With r²SCAN on HSE06 geometries, we obtain for Au(Si) in 4H-carborundum [P6₃mc] (4H phase, S = 1/2 center at the Si h site, net charge -2 e, local symmetry close to Cs) a spin population summed over all Au atoms of 0.24 electrons, a spin population summed over all C atoms of 0.68 electrons and a spin population summed over all Si atoms of 0.08 electrons.